DFT results

1. rhombohedral Rb2ScIO6 (space group R-3m, rhombohedral): r2SCAN + spin-orbit coupling VB spin splitting 0.00 meV, linear spin-splitting coefficient for holes 0.00 eV Å, conduction-band spin splitting 0.00 meV, conduction band spin splitting parameter αc 0.00 eV Å
2. WMo2Te4Se2 (space group P-6m2): r2SCAN + spin-orbit coupling VB spin splitting 210 meV, conduction-band spin splitting 19 meV
3. monoclinic CdGa2Cl8 (space group C2/m, monoclinic): r2SCAN + spin-orbit coupling VB spin splitting 0.00 meV, linear spin-splitting coefficient for holes 0.00 eV Å, conduction-band spin splitting 0.00 meV, conduction band spin splitting parameter αc 0.00 eV Å
4. monoclinic C5H4NBr3 (space group C2/m, monoclinic): r2SCAN + spin-orbit coupling VB spin splitting 0.00 meV, linear spin-splitting coefficient for holes 0.00 eV Å, conduction-band spin splitting 0.00 meV, conduction band spin splitting parameter αc 0.00 eV Å
5. orthorhombic BaSrSi (space group Pnma, orthorhombic): r2SCAN + spin-orbit coupling VB spin splitting 0.00 meV, linear spin-splitting coefficient for holes 0.00 eV Å, conduction-band spin splitting 0.00 meV, conduction band spin splitting parameter αc 0.00 eV Å
6. monoclinic C14H10Cl2N4 (space group C2/c, monoclinic): r2SCAN + spin-orbit coupling VB spin splitting 0.00 meV, linear spin-splitting coefficient for holes 0.00 eV Å, conduction-band spin splitting 0.00 meV, conduction band spin splitting parameter αc 0.00 eV Å
7. tetragonal Na6CdO4 (space group P4_2/nmc, tetragonal): r2SCAN + spin-orbit coupling VB spin splitting 0.00 meV, linear spin-splitting coefficient for holes 0.00 eV Å, conduction-band spin splitting 0.00 meV, conduction band spin splitting parameter αc 0.00 eV Å
8. trigonal Ca10V6O25 (space group P-3, trigonal): r2SCAN + spin-orbit coupling VB spin splitting 0.00 meV, linear spin-splitting coefficient for holes 0.00 eV Å, conduction-band spin splitting 0.00 meV, conduction band spin splitting parameter αc 0.00 eV Å
9. monoclinic NiC2N2H4S4 (space group P2_1/c, monoclinic): r2SCAN + spin-orbit coupling VB spin splitting 0.00 meV, linear spin-splitting coefficient for holes 0.00 eV Å, conduction-band spin splitting 0.00 meV, conduction band spin splitting parameter αc 0.00 eV Å
10. RbLiMgS2 (space group I-4m2): r2SCAN + spin-orbit coupling VB spin splitting 18 meV, conduction-band spin splitting 0.00 meV
11. monoclinic Sr2O(SO4) (space group C2/m, monoclinic): r2SCAN + spin-orbit coupling VB spin splitting 0.00 meV, linear spin-splitting coefficient for holes 0.00 eV Å, conduction-band spin splitting 0.00 meV, conduction band spin splitting parameter αc 0.00 eV Å
12. monoclinic ZrW2O8 (space group C2/m, monoclinic): r2SCAN + spin-orbit coupling VB spin splitting 0.00 meV, linear spin-splitting coefficient for holes 0.00 eV Å, conduction-band spin splitting 0.00 meV, conduction band spin splitting parameter αc 0.00 eV Å
13. orthorhombic CsAuThSe3 (space group Cmcm, orthorhombic): r2SCAN + spin-orbit coupling VB spin splitting 0.00 meV, linear spin-splitting coefficient for holes 0.00 eV Å, conduction-band spin splitting 0.00 meV, conduction band spin splitting parameter αc 0.00 eV Å
14. monoclinic BaAg2SiF8 (space group P2/m, monoclinic): r2SCAN + spin-orbit coupling VB spin splitting 0.00 meV, linear spin-splitting coefficient for holes 0.00 eV Å, conduction-band spin splitting 0.00 meV, conduction band spin splitting parameter αc 0.00 eV Å
15. triclinic K2Tl(HF2)F4 (space group P-1, triclinic): r2SCAN + spin-orbit coupling VB spin splitting 0.00 meV, linear spin-splitting coefficient for holes 0.00 eV Å, conduction-band spin splitting 0.00 meV, conduction band spin splitting parameter αc 0.00 eV Å
16. Cs2ZnPdCl6 (space group I4/mmm): r2SCAN + spin-orbit coupling VB spin splitting 0.00 meV, linear spin-splitting coefficient for holes 0.00 eV Å, conduction-band spin splitting 0.00 meV, conduction band spin splitting parameter αc 0.00 eV Å
17. monoclinic Mg2HfTiN4 (space group P2/m, monoclinic): r2SCAN + spin-orbit coupling VB spin splitting 0.00 meV, linear spin-splitting coefficient for holes 0.00 eV Å, conduction-band spin splitting 0.00 meV, conduction band spin splitting parameter αc 0.00 eV Å
18. parahilgardite (Ca2B5O9Cl·H2O): r2SCAN + spin-orbit coupling VB spin splitting 0.00 meV, conduction-band spin splitting 0.00 meV
19. Ba2SiSe2S2 (space group P21/m): r2SCAN + spin-orbit coupling VB spin splitting 0.00 meV, linear spin-splitting coefficient for holes 0.00 eV Å, conduction-band spin splitting 0.00 meV, conduction band spin splitting parameter αc 0.00 eV Å
20. monoclinic Ca2Zn(BO3)2 (space group C2/m, monoclinic): r2SCAN + spin-orbit coupling VB spin splitting 0.00 meV, linear spin-splitting coefficient for holes 0.00 eV Å, conduction-band spin splitting 0.00 meV, conduction band spin splitting parameter αc 0.00 eV Å
21. Tl3BSe3 (space group P21/m): r2SCAN + spin-orbit coupling VB spin splitting 0.00 meV, linear spin-splitting coefficient for holes 0.00 eV Å, conduction-band spin splitting 0.00 meV, conduction band spin splitting parameter αc 0.00 eV Å
22. orthorhombic ScVIr2Sb2 (space group Pmn2_1, orthorhombic): r2SCAN + spin-orbit coupling VB spin splitting 0.00 meV, linear spin-splitting coefficient for holes 0.10 eV Å, conduction-band spin splitting 7 meV
23. orthorhombic SrIn2Se2S2 (space group Cccm, orthorhombic): r2SCAN + spin-orbit coupling VB spin splitting 0.00 meV, linear spin-splitting coefficient for holes 0.00 eV Å, conduction-band spin splitting 0.00 meV, conduction band spin splitting parameter αc 0.00 eV Å
24. rhombohedral Bi2CdHfO6 (space group R3, rhombohedral): r2SCAN + spin-orbit coupling VB spin splitting 15 meV, conduction-band spin splitting 360 meV, conduction band spin splitting parameter αc 1.2 eV Å
25. C10H8CdN6Se2 (space group P21/c): r2SCAN + spin-orbit coupling VB spin splitting 0.00 meV, linear spin-splitting coefficient for holes 0.00 eV Å, conduction-band spin splitting 0.00 meV, conduction band spin splitting parameter αc 0.00 eV Å
26. LaGaSe2 (space group Cm): r2SCAN + spin-orbit coupling VB spin splitting 0.00 meV, linear spin-splitting coefficient for holes 0.20 eV Å, conduction-band spin splitting 2 meV
27. monoclinic C12H10AgN3O5 (space group C2, monoclinic): r2SCAN + spin-orbit coupling VB spin splitting 0.00 meV, linear spin-splitting coefficient for holes 0.06 eV Å, conduction-band spin splitting 0.00 meV
28. monoclinic C11H15N5O6 (space group P2_1, monoclinic): r2SCAN + spin-orbit coupling VB spin splitting 0.00 meV, conduction-band spin splitting 0.00 meV
29. rhombohedral TaHS2 (space group R3m, rhombohedral): r2SCAN + spin-orbit coupling VB spin splitting 3 meV, conduction-band spin splitting 180 meV
30. Cs3RbNa2Bi2 (space group P3m1): r2SCAN + spin-orbit coupling VB spin splitting 0.00 meV, conduction-band spin splitting 0.00 meV
31. BaSrY4O8 (space group Pmc21): r2SCAN + spin-orbit coupling VB spin splitting 0.00 meV, conduction-band spin splitting 0.00 meV
32. monoclinic RaLu2F8 (space group C2/m, monoclinic): r2SCAN + spin-orbit coupling VB spin splitting 0.00 meV, linear spin-splitting coefficient for holes 0.00 eV Å, conduction-band spin splitting 0.00 meV, conduction band spin splitting parameter αc 0.00 eV Å